Computed values

Q: What does GGA-PBEsol give for tetragonal Pd2Ti (001) in I4/mmm, no. 139?
A: The surface energy is 1.9 J/m².

Q: What does r²SCAN give for the (101) surface plane of orthorhombic CaYAlO4 (CALYO) in Cmcm, no. 63?
A: The surface energy is 1.4 J/m².

Q: What does r²SCAN give for the (001) surface of Sc4Se2S3 in C2/m?
A: The surface energy is 0.5 J/m².

Q: What does r2SCAN+rVV10 give for tetragonal AlOsSc2 (001) in P4/mmm, no. 123?
A: The surface energy is 1.7 J/m².